nickel monoaluminide (Pm-3m), under a constant hydrostatic pressure of 4 GPa, in tension along [111], other stresses relaxed, stress and strain counted from the hydrostatic state
functional: r²SCAN
remark: past the first instability in r2SCAN
enthalpy change ΔH at a tensile strain of 15%: 173.6 meV atom⁻¹
enthalpy change ΔH at a tensile strain of 17.5%: 218.4 meV atom⁻¹
enthalpy change ΔH at a tensile strain of 20%: 264.1 meV atom⁻¹
enthalpy change ΔH at a tensile strain of 22.5%: 310.3 meV atom⁻¹
enthalpy change ΔH at a tensile strain of 25%: 356.4 meV atom⁻¹
enthalpy change ΔH at a tensile strain of 27.5%: 402.1 meV atom⁻¹

germanium (Fd-3m), under a constant hydrostatic tension of 2 GPa, in shear on (111) along [11-2], other stresses relaxed, stress and strain counted from the hydrostatic state
functional: r²SCAN
strain enthalpy ΔH at shear strain γ = 42%: 315.3 meV atom⁻¹